Computed values

Q: What does r2SCAN on HSE06 geometries give for a Mg-for-Ga substitution paired with a Be-for-Ga substitution in β-Ga<sub>2</sub>O<sub>3</sub> (charge -1, spin 1/2, on the Ga site with 4 O at a mean 1.84 Å and the Ga site with 6 O at a mean 2.00 Å, about C1 symmetry, nucleus: O with 3 Ga at 1.86 to 1.96 Å, 2.61 Å from the atom with the most spin)?
A: The C<sub>Q</sub>(¹⁷O) is 3.74 MHz and the Voronoi spin population of the atom is 0.113 electrons.

Task: estimate the ωB97X-D3(BJ) result for the transition state of the gas-phase protolysis ReF6 + (CH3)3CNH2 → Re((CH3)3CNH)F5 + HF (doublet path).
Answer: Re-F distance (breaking bond) 2.42 Å, Re–F Mayer BO (bond being broken) 0.32, H-N distance (breaking bond) 1.36 Å, H–N Mayer BO (bond being broken) 0.33, r(Re–N) for the bond being formed 2.03 Å and BO_Mayer(Re–N) of the forming bond 0.98

Task: estimate the r2SCAN result for an O atom (bonded to 3 Ga; to 2 Ga without the defect; 3.46 Å from the defect) at an O vacancy holding two H (charge 0; as two H on metals; the missing O was bonded to 3 Ga; nearest metals Ga at 1.9 Å, Ga at 2.1 Å, Ga at 2.6 Å, Ga at 3.0 Å and Ga at 3.4 Å) in amorphous Ga-Zn oxide (Ga:Zn = 5:1) (remark: not checked against measurements; a learned potential made the glass; with the core hole its sign may differ).
Answer: initial-state oxygen 1s core-electron binding energy minus its mean value in the film without defects -0.39 eV and initial-state O 1s core-level binding energy shift relative to the same atom in the defect-free structure 0.26 eV

Q: What does DD-PBE0 give for interstitial O at the Σ3 (112)[1-10] symmetric tilt grain boundary in diamond-cubic Si (charge 0, one solute atom per 1.45 nm²) (remark: not checked against measurements)?
A: The segregation energy from interstitial solution in bulk silicon to the energetically most favourable site (negative if bound) is -0.76 eV.

Q: What does HSE06 give for Mg on Ge's site in α-quartz GeO2 [P3121] (charge +1, spin 3/2, about C2 symmetry, nucleus: Ge with 4 O at 1.72 to 1.82 Å, 1.82 Å from the atom with the most spin, mean of 2 alike) (remark: a lower, rearranged state exists; the ground state is unsure; the isotropic part lacks core polarization)?
A: The isotropic ⁷³Ge hyperfine constant is 4.95 MHz and the ⁷³Ge dipolar hyperfine constant T (A∥ = a<sub>iso</sub> + 2T) is 0.13 MHz.

Q: What does HSE06 give for a Zn monovacancy paired with an Al-for-Zn substitution in cubic SeZn (in its lowest form at each charge) (remark: not checked against measurements)?
A: The hydrostatic strain-induced shift in formation energy for charge state q = -1 at ΔV/V = -1.5%, with E<sub>F</sub> at the valence band maximum is -78 meV, the hydrostatic strain-induced shift in formation energy for charge state q = -1 at ΔV/V = +1.5%, with E<sub>F</sub> at the valence band maximum is 63 meV, the change in defect formation energy at -2% biaxial strain in the (001) plane, most favorable orientation, charge state -1, Fermi level at the VBM is -164 meV, the change in defect formation energy at +2% biaxial strain in the (001) plane, most favorable orientation, charge state -1, Fermi level at the VBM is -51 meV, the change in defect formation energy at -1% strain under uniaxial stress along [110] for charge state -1, most favorable orientation, Fermi level at the VBM is -68 meV and the change in defect formation energy at +1% strain under uniaxial stress along [110] for charge state -1, most favorable orientation, Fermi level at the VBM is -14 meV.

Task: estimate the HSE06 result for a threefold-coordinated Ge atom with one dangling bond and three Ge neighbours, near the interface between GeO<sub>2</sub> and Ge(001) (1.5 Å into the Ge from interface 2, total charge 0, reaction: Ge• + HF → Ge-F + H) (remark: one path at one site in one model; the released atom ends up bonded, not free; not checked against measurements).
Answer: energy of the reaction-path starting point relative to the neutral dangling bond and HF at infinite separation -0.09 eV, transition-state energy relative to the isolated neutral dangling bond and gas-phase HF 1.54 eV and final-state energy on the reaction path, measured from the unreacted neutral dangling bond and isolated HF 1.07 eV

Task: estimate the r2SCAN with half a core hole result for an O atom (neighbours Ga at 1.86 Å (which has 4 O), In at 2.10 Å (5 O), Zn at 2.12 Å (4 O), In at 2.53 Å (6 O)) in amorphous In-Ga-Zn oxide (In:Ga:Zn = 2:1:1) (defect-free, quenched sample 6, 1 eV broadening, energy scale calibrated to ZnO's measured peak) (remark: such values missed their lab check; a learned potential made the glass).
Answer: oxygen K-edge XAS onset (0.25 Mb cross-section threshold) 531.45 eV, absorption-weighted mean photon energy ⟨E⟩ at the O K edge from 528 to 548 eV 538.80 eV, O K-edge NEXAFS peak position (1st of 4) 534.1 eV, O K-edge absorption peak energy (2nd of 4 peaks) 535.7 eV, O K-edge photoabsorption peak location (no. 3 of 4) 538.5 eV and oxygen K-edge absorption peak energy (4th of 4 peaks) 543.1 eV

Task: estimate the optB88-vdW//rev-vdW-DF2 result for the reaction Ru(EtCp)(dmpd)* → Ru(dmpd)* + (EtCp)* on Ru(10-15) precovered with 1.2 dmpd per nm² (1.69 nm² cell, dmpd: 2,4-dimethylpentadienyl) (remark: the same calculation in rev-vdW-DF2 missed its lab check on clean surfaces' barriers; the barrier may be far too high, as the path may not begin at the reactant's lowest pose).
Answer: transition-state energy relative to the adsorbed reactant 0.53 eV and apparent activation energy relative to the gas-phase reactant -1.60 eV

Q: What does optB86b-vdW on r2SCAN geometries give for a Zr-for-Si substitution in Si<sub>3</sub>Ti<sub>5</sub> [#193] (remark: not checked against measurements)?
A: The heat of solution of zirconium (references: bulk Zr and bulk Si) is 3.90 eV.

Task: estimate the DD-PBE0 result for H_i in a-InGaZnO<sub>4</sub> (quench rate 270 K/ps) (32 sampled sites that can trap electrons, Fermi level at the conduction band minimum) (remark: a learned potential made the glass).
Answer: percentage of sites whose stable charge state is -1 22 %

Q: What does PBEsol give for an atomic N adsorbate on the (100)-oriented surface of NTi [#225] (unreconstructed, with the step along [010], on the vicinal (501) surface with terraces 10.5 Å wide, one N per 8.4 Å of step, with N at the step, bonded to 1 N of the step's foot, 1 Ti of the step's foot and 1 Ti of the terrace)?
A: The Δz above the unrelaxed step-edge atoms is -0.92 Å, the signed horizontal distance from the ideal, unrelaxed step edge (downhill positive) is 2.72 Å and the shortest N-N interatomic distance is 1.38 Å.

Q: What does RPBE//r2SCAN+rVV10 give for a rearranged form of fluorinated hexagonal La2O3(0001), with F, after adsorbing 3.3 HF per nm² (1.20 nm² cell) (remark: a rebuilt layer, which a real surface needn't reach)?
A: The ΔV<sub>vac</sub> relative to the unmodified surface, referenced to the bulk-like potential in the slab interior is -0.18 eV.

Q: What does TASK give for oxygen vacancy with incorporated hydrogen near the interface between amorphous La<sub>2</sub>O<sub>3</sub> and the amorphous SiO<sub>2</sub> beneath it (3.1 Å into the amorphous La2O3 from interface 1) (remark: one site in one model; a metastable level in HSE06; the passivant doesn't stay bonded at the defect; includes a wider rearrangement of the stack; its depth differs with its charge; the same calculation in HSE06 missed its lab check)?
A: The defect level (+3/+2) above E<sub>V</sub> of a-La<sub>2</sub>O<sub>3</sub> is 3.51 eV and the defect level (+2/+1) above E<sub>V</sub> of a-La<sub>2</sub>O<sub>3</sub> is 1.36 eV.

Task: estimate the r2SCAN+rVV10 result for initially clean W(100) after adsorption of 15.0 F atoms per nm² (0.80 nm² cell) (remark: r2SCAN+rVV10's magnetism here may be an artefact; this method missed its lab check on level shifts).
Answer: E<sub>vac</sub> − E<sub>F</sub> 6.52 eV and work function shift with respect to the unmodified surface 2.09 eV

Task: estimate the r2SCAN result for Cr<sub>i</sub> migration in anatase (O<sub>2</sub>Ti) (path: the lowest for long-range travel, charge +3) (remark: not checked against measurements).
Answer: migration barrier 1.11 eV

Q: What does HSE06 ΔSCF on r2SCAN+rVV10 geometries give for an F atom (bonded to Cl) of intact adsorbed ClF3 on bare monoclinic HfO2(-111) (coverage 0.76 per nm²) (remark: its lab check passed, but had no case like this; at best metastable, as a reacted form is lower; less sure, as electrons probably drifted into a level that the hole pulls down)?
A: The BE(F 1s) relative to E<sub>vac</sub> of the surface prior to adsorption (single-line experimental calibration) is 689.53 eV.

Task: estimate the r2SCAN on HSE06 geometries result for As on N's site next to Ca on Ga's site in wurtzite GaN [P63mc] (charge 0, spin 1/2, about C3v symmetry, nucleus: Ga with 3 N at 1.91 to 1.95 Å and 1 As at 2.28 Å, 2.28 Å from the atom with the most spin, mean of 3 alike) (remark: the isotropic part lacks core polarization; in a test radical the isotropic part was over 25% off the all-electron value).
Answer: A<sub>iso</sub>(⁶⁹Ga) -48.7 MHz and dipolar hyperfine coupling T(⁶⁹Ga) (A∥ = A<sub>iso</sub> + 2T) 2.08 MHz

Task: estimate the DD-r2SCAN result for Rh on Mg's site in MgO [Fm-3m] (net spin 1 μB at charge 0 and 2 μB at charge -1).
Answer: (-/0) thermodynamic transition level above the valence band edge 5.30 eV and (-/0) thermodynamic transition level below the conduction band edge 3.32 eV

Task: estimate the harmonic transition-state theory on RPBE//rev-vdW-DF2 result for the surface reaction SiCl<sub>4</sub>_ad → SiCl<sub>3</sub>_ad + Cl_ad on Si-terminated Mo<sub>3</sub>Si(110) in the presence of 11.8 coadsorbed N per nm² (1.35 nm² cell) (remark: the surface itself rearranges; the layer rearranges into a higher form than its reference, and a lower one may exist; the layer rearranges into a lower form than its reference; the layer has a lower arrangement that the search missed; counts from the reactant's rearranged layer; may include a further rebuilding of the surface).
Answer: log10 of the reverse rate constant in s⁻¹ at 300 °C, per site at unit coverages -6.9

Task: estimate the RPBE ΔSCF on r2SCAN+rVV10 geometries result for a C atom (bonded to 3 H and B, and to Ni of the surface) of intact adsorbed BMe3 on pristine (010) facet of Pnma NiSi (smallest lattice constant b) (coverage 0.89 per nm²) (remark: not checked against measurements; the thin slab distorts; the surface is metastable, as it has a lower form).
Answer: core-level C 1s binding-energy shift (relative to C bonded to 3 H and B in gaseous BMe3, after adding the adsorbate-free surface's work function) -1.25 eV

Q: What does HSE06 give for a Sc-for-Zr substitution in monoclinic O<sub>2</sub>Zr [#14] (charge +1, spin 1, about C1 symmetry, nucleus: O with 3 Zr at 2.06 to 2.14 Å, 2.73 Å from the atom with the most spin) (remark: a lower, rearranged state exists)?
A: The p-projected spin magnetization within the atom's PAW sphere is 0.033 electrons.

Q: What does r2SCAN-D4/SMD//B3LYP-D4 give for Zn–Te bond cleavage in Zn(OH)(H<sub>2</sub>O)<sub>2</sub>-TeH (a cluster model of ZnTe) by HF in aqueous solution (3 further explicit waters, etchant at 1 mol/L, a path on which the metal first binds the new group) (remark: this method missed its lab check; the change with temperature is unreliable; a structure keeps a stray imaginary mode; the metal has fewer neighbors than in many solids, so may react far more easily than its film; the metal may hold too few waters; ωB97M-V's barriers on metals are below measured ones)?
A: The lg(k/s⁻¹) per bond from Eyring theory at 80 °C and c(etchant) = 1 mol/L is 5.4.

Task: estimate the RPBE//r2SCAN+rVV10 result for the removal of one surface atom as AuCl(g) on initially clean Au(111) after adsorption of 10.3 Cl atoms per nm² (0.87 nm² cell) (remark: not checked against measurements; a rebuilt layer, which a real surface needn't reach; an upper bound).
Answer: removal energy at the easiest site found, with any ligands taken from the surface 0.87 eV